DFT results

bixbyite In₂O₃, substitutional S on the O site (S(O)), charge +1, spin 1/2, about C1 symmetry, nucleus: In with 6 O at 2.11 to 2.33 Å, 4.58 Å from the atom with the most spin
functional: r²SCAN on HSE06 geometries
remark: this charge is never the stable one; the isotropic part lacks core polarization
isotropic hyperfine coupling constant a_iso for ¹¹⁵In: -88.0 MHz
¹¹⁵In anisotropic HF coupling A_aniso (A∥ = A_iso + 2A_aniso): 5.68 MHz

indium gallium zinc oxide (InGaZnO₄) in P2/m, Tc replacing Ga, Ga and Zn ordered in rows, charge +2, spin 1, about Cs symmetry, nucleus: In with 6 O at 2.13 to 2.26 Å, 3.67 Å from the atom with the most spin, mean of 2 alike
functional: HSE06
remark: the isotropic part lacks core polarization
isotropic hyperfine coupling constant a_iso for ¹¹⁵In: 14.5 MHz
¹¹⁵In anisotropic HF coupling A_aniso (A∥ = A_iso + 2A_aniso): 1.86 MHz